Calculated properties

Q: What does PBEsol give for Al self-diffusion along the Σ11 (332)[1-10] symmetric tilt grain boundary in fcc Al (remark: the same calculation in r2SCAN missed its lab check)?
A: The migration activation energy of Al monovacancies along [11̄0] is 0.30 eV, the migration activation energy of Al monovacancies along [113̄] is 0.59 eV and the aluminum self-interstitial migration barrier, [11̄0] direction is 0.39 eV.